GaAlTe2Se (Cc) by DFT (LDA) => mixing enthalpy with respect to Cc GaAlSe3 and Cc GaAlTe3 5.825 meV per atom